Task: estimate the optB88-vdW//rev-vdW-DF2 result for Al(CH3)2Cl* dissociation to Al(CH3)2* and Cl* on the Al/Co-terminated CoAl(110) surface at a preadsorbed CH3 coverage of 6.6 nm⁻² (lateral cell area: 0.91 nm²) (remark: the same calculation in rev-vdW-DF2 missed its lab check on clean surfaces' barriers; the layer rearranges into a higher form than its reference, and a lower one may exist; an adsorbed state may be short-lived; the barrier may be too high, as the path starts above the reactants' lowest state; the saddle has no imaginary mode on a rigid slab).
Answer: forward activation barrier from the adsorbed reactant 0.73 eV and reverse barrier referenced to the products adsorbed separately 0.68 eV

Q: What does HSE06 ΔSCF on r2SCAN geometries give for an O atom (of a hydroxyl; neighbours Ga at 2.00 Å (which has 6 O), In at 2.14 Å (6 O); H at 0.979 Å; 0.98 Å from the defect) at interstitial H (charge +1; as a hydroxyl; nearest metals Ga at 2.5 Å, In at 2.5 Å, Ga at 2.7 Å, In at 2.7 Å and Ga at 3.0 Å) in amorphous indium-gallium oxide (3:1 In:Ga) (remark: a learned potential made the glass; includes a lasting rearrangement of the glass; without the cell's charged background, about 0.2 eV higher per unit of positive charge)?
A: The XPS chemical shift ΔEb of the O 1s level relative to its mean in the defect-free film is 1.35 eV.

Task: estimate the HSE result for Zn on Y's site in cubic Y2O3 (Ia-3) (charge 0, spin 1/2, on the Y site with 6 O at a mean 2.28 Å, about C1 symmetry, nucleus: Y with 6 O at 2.22 to 2.33 Å, 2.33 Å from the atom with the most spin) (remark: a lower, rearranged state exists; the isotropic part lacks core polarization).
Answer: ⁸⁹Y Fermi contact coupling a_iso 6.14 MHz and anisotropic ⁸⁹Y hyperfine parameter b (A∥ = a + 2b) -0.13 MHz

Q: What does a collision-limit estimate on CCSD(T)//PBE0-D3(BJ) give for the gas-phase reaction [YMe3]2 → 2 YMe3 (remark: not checked against measurements)?
A: The common logarithm of an upper bound on the high-pressure-limit rate constant in s⁻¹ at 200 °C is -5.8, the common logarithm of an upper bound on the high-pressure-limit rate constant in s⁻¹ at 300 °C is -1.3 and the common logarithm of an upper bound on the high-pressure-limit rate constant in s⁻¹ at 400 °C is 1.8.

Task: estimate the r2SCAN+rVV10 result for antipolar o-Hf0.5Zr0.5O2 (Pbca) with 6.25% of cation sites occupied by Y and 6.25% by P (σ = 0, single SQS configuration, Hf14Zr14Y2P2O64) (remark: not checked against measurements).
Answer: smallest pseudocubic lattice constant 5.067 Å, intermediate pseudocubic lattice parameter 5.094 Å and longest pseudocubic lattice constant 5.234 Å

Task: estimate the r²SCAN result for Si on Hf's site near the interface of monoclinic HfO2(001) on amorphous SiO2 (1.3 Å into the monoclinic HfO2 from interface 1, at a site bonded to 7 O, Fermi level at the VBM of monoclinic HfO2, against Si and hcp Hf) (remark: one site in one model; not checked against measurements).
Answer: formation energy of the defect with charge q = +2 2.39 eV, formation energy of the defect with charge q = +1 2.75 eV, formation energy of the defect with charge q = 0 3.14 eV, formation energy of the defect with charge q = -1 7.75 eV and formation energy of the defect with charge q = -2 11.83 eV

Task: estimate the r2SCAN+rVV10 result for bare Ru(10-10) following iodine adsorption, 8.7 × 10¹⁴ cm⁻² I added (A = 0.92 nm² per surface cell) (remark: its electronic state is in doubt; r2SCAN+rVV10's magnetism here may be an artefact).
Answer: mean atoms-in-molecules (AIM) charge by Bader partitioning for added I with Ru coordination number 4 0.00 e and mean length of the I-Ru bonds formed by added I with Ru coordination number 4 2.720 Å

Q: What does PBE0-D3(BJ)//ωB97X-D3(BJ) give for the gas-phase reaction W(CH3O)2F4 + CH3OH → W(CH3O)3F3 + HF (remark: the same calculation in ωB97M-V missed its lab check on activation energies)?
A: The enthalpic barrier at 298 K from infinitely separated reactants along the singlet reaction path is 49.3 kJ mol⁻¹.